First-principles data

| Formula | Space group | Method | Elastic shear modulus [GPa] | Tensile modulus [GPa] |
|---|---|---|---|---|
| AlSbAs2 | No. 62 | r²SCAN+rVV10 | 34 | 81 |
| Mg2HfTiN4 | No. 166 | DFT-PBEsol | 148 | 357 |
| Y3O | R-3c | DFT (r2SCAN) | 35 | 91 |
| YSi3O | No. 164 | r²SCAN+rVV10 | 64.7 | 160 |
| Ti5B4C3 | P-3m1 | DFT (r2SCAN) | 229 | 530 |
| BiInSe | Pnma | r²SCAN+rVV10 | 17 | 42 |
| WBSe3 | No. 166 | r²SCAN+rVV10 | 39 | 94 |
| K2NiF5 | No. 123 | r²SCAN+U | 16 | 41 |